Simulation summary

[r2SCAN+rVV10] Ag4IrNiAl6 (P4mm): E_f = -0.26 eV per atom
[HSE] Al6Si5 (R-3c), uniaxially strained by +1% along [0001]: average strain perpendicular to the loading direction = -0.226 %
[SOGGA] Nb2FeNi9 (P4/mmm), on the lattice of Zr2FeNi9: calculated band gap = 0.00 eV
[r²SCAN] Sc2Ga3 (Immm), (100) in-plane biaxial strain of +1.5%, no out-of-plane cell relaxation: nearest-neighbor distance averaged over all atoms = 2.681 Å, d_min(Ga–first shell) = 2.487 Å, distance from gallium to the furthest atom in its first coordination sphere = 2.553 Å
[PBEsol+DMFT] TiRhCoIn (I-4m2): calculated band gap = 0.00 eV
[r2SCAN+D3(BJ)] In3GaTeSe2S (P2/m): volume = 29.0 Å^3/atom
[MS1] Pt2AuAl (P4/mmm): volume = 14.9 Å^3/atom
[SCAN] Mg3Al3Si2TaO14 (P321) (remark: doubtful: it includes the strain energy of another functional's geometry): E_f = -3.13 eV per atom
[TPSS] Ca3Y (Cmmm): electronic density of states near the Fermi level (within about 0.2 eV) = 1.879 states/eV per atom, mean carrier speed at the Fermi energy = 1.587 10⁵ m/s
[HSE] Ba2Sc2P2O (I4/mmm): calculated band gap = 0.00 eV
[MN15-L] PtNO2F6 (Cmmm): net magnetic moment μ = 0.10 μB/atom
[r²SCAN] HfZrMo4O16 (Pm), (001) biaxial strain, ε = +1.6%: volume = 18.3 Å^3/atom